{"formula": "H interstitial near the o-HfO2(100)/a-Al2O3 interface", "case": "d = 0.2 Å from interface 1 into a-Al2O3, bonding: 1 O (q = +1), 2 Al (q = -1)", "xc": "TASK", "remark": "one site in one model; shallow levels aren't counted; its depth differs with its charge", "stable charge state (EF at VBM of orthorhombic HfO2) [e]": 1, "favoured charge state with the Fermi level at the conduction band edge of orthorhombic HfO2 [e]": -1}
{"formula": "an O vacancy near the interface of orthorhombic HfO2(100) on amorphous SiO2", "case": "0.3 Å into the orthorhombic HfO2 from interface 1, at a site bonded to 2 Hf + 1 Si", "xc": "hybrid DFT (HSE06)", "remark": "one site in one model; shallow levels aren't counted", "stable charge state (EF at VBM of orthorhombic HfO2) [e]": 2, "favoured charge state with the Fermi level at the conduction band edge of orthorhombic HfO2 [e]": -2}